PBE0-D3(BJ)/SMD//B3LYP-D4 run on Si–O bond-breaking reaction of SiF3-OSi(OH)3 (SiO2 cluster model) in water with NH2OH as the O-nucleophile, explicit solvation by 3 further H2O, 1 mol dm⁻³ etchant, by an associative mechanism (remark: this method missed its lab check) finished: relative free energy of the product complex (PC) at 25 °C, with the sum of the isolated reactants set to zero = -10.9 kJ mol⁻¹
r²SCAN run on m-hafnium oxide, defect pair of a hafnium vacancy and an oxygen vacancy, O site (3 × Hf, 2.04–2.14 Å), q = -2 finished: q_Bader(O) for one atom 3.1 Å from the defect center (lower of 2 distinct values at this distance) = -1.39 e, average Bader charge of 2 O atoms 3.1 Å from the defect center (higher-valued of 2 types at that distance) = -1.31 e, Bader atomic charge at a single Hf site (distance to defect centre: 3.1 Å) = 2.60 e, q_Bader(O) for one atom 3.3 Å from the defect center (lower of 2 distinct values at this distance) = -1.36 e, average Bader charge of 2 O atoms 3.3 Å from the defect center (higher-valued of 2 types at that distance) = -1.29 e, mean Bader charge on 2 Hf atoms at 3.7 Å from the defect centre = 2.62 e
PBE0-D3(BJ) run on the gas-phase reaction TeH(OEt) → TeH(OH) + C2H4 (remark: not checked against measurements) finished: reaction enthalpy change, ΔH_rxn (298 K) = 74.9 kJ mol⁻¹, reaction entropy at 298 K and 1 bar = 152 J/(mol K)
r²SCAN+rVV10 on rescaled rev-vdW-DF2 geometries run on one copper atom incorporated on the silicon sublattice in the outermost plane of the silicon-terminated (021) face of ZrSi2, axes c < a < b (remark: the same calculation in rev-vdW-DF2 missed its lab check on pure metals) finished: E_f(Cu_Si) with respect to solid Cu and Si = 1.29 eV